First-principles data

BeSeTeZn (space group P3m1) | WC | V/N: 22.7 Å^3/atom
Cu5In3O4 (space group C2/m), pressure: 20 GPa | DFT (PBE) | ρ_calc: 8.086 g/cm^3 | average nearest-neighbour interatomic distance: 2.030 angstrom | shortest bond length from Cu to its first coordination sphere: 1.848 angstrom | d_max from Cu to its first coordination shell: 1.920 angstrom | volumetric change: -29.87 %